DFT results

amorphous SiO2 surface with 4.1 OH groups per nm², band of the Si-O stretch of OH bonded to Si (the higher in wavenumber of 2 such; 2 modes per cell) at the reacting site after the step O-H* + SiMe3(NMe2) → O-SiMe2(NMe2)* + CH4, cell area 1.5 nm² by r2SCAN+rVV10 (remark: not checked against measurements; one small patch, and a learned potential made the glass; noisy force constants; the product may have lower forms) => IR intensity per cell from the dynamic dipole normal to the surface 130 km/mol
β-Si3N4(0001) with 6.0 NH2 and 6.0 NH per nm², band of the N-C stretch of CH3 bonded to N (mixed with the C-C stretch of CH3 bonded to C; the 3rd highest in wavenumber of 3 such; 2 modes per cell) at the reacting site after the step N-H* + Hf(NEtMe)4 → N-Hf(NEtMe)3* + HNEtMe, 1.5 nm² cell by r2SCAN+rVV10 (remark: not checked against measurements; the product may have lower forms) => IR intensity per cell from the dynamic dipole normal to the surface 3.1 km/mol
bare ruthenium (0001) substrate, band of the symmetric stretch of H bonded to Ru and Si (mixed with the antisymmetric stretch of H bonded to Ru and Si; 2 modes per cell) at the reacting site before the step Cl* + SiH3* → SiH3Cl (earlier: SiH3Cl dissociates at its bond to Cl), cell area 1.0 nm² by PBEsol (remark: not checked against measurements) => IR intensity per cell from the dynamic dipole normal to the surface 9.7 km/mol
otherwise H-covered Si(110), band of the bend of SiH bonded to Ge and two Si (2 modes per cell) beside the reacting site before the step BH3(g) → BH2* + H* (at two bonded surface atoms (bare Ge and bare Ge)), 1.3 nm² cell by PBEsol (remark: not checked against measurements; rough, from few k-points) => IR intensity per cell summed over both in-plane directions 510 km/mol